Computed values

Q: What does r2SCAN give for an In atom (bonded to 5 O at 2.05 to 2.18 Å) in InGaZnO4 (amorphous) (pristine structure from quench run 1) (remark: such values missed their lab check, which had only other elements; a learned potential made the glass)?
A: The quadrupole coupling C_Q of ¹¹⁵In is 236 MHz and the field-gradient asymmetry η is 0.75.